[DFT (PBEsol)] tantalum hemicarbide [P6_3mc], (20-21) surface plane: surface energy = 3.26 J/m2
[DFT (r2SCAN)] Sr4Zn3Si3O13 [P-43n], (211) surface plane: surface energy = 0.82 J/m2
[DFT (r2SCAN)] TlV8Se14S2 [Pm], (001) surface: surface energy = 0.04 J/m2
[r2SCAN+rVV10] Li4CuGa2SbS8 [P-42m], (101) surface plane: surface energy = 0.67 J/m2
[DFT (r2SCAN)] Hf5Au10Zn3In2 [I4/mmm], (103) surface plane: surface energy = 1.33 J/m2
[DFT (r2SCAN)] LaPdIn [P-62m], (20-21) surface: surface energy = 1.01 J/m2
[DFT (r2SCAN)] CaNb2O4 [Cmcm], (001) surface: surface energy = 1.19 J/m2
[r2SCAN+rVV10] Cu2HgGeTe2Se2 [C2], (111) surface plane: surface energy = 0.50 J/m2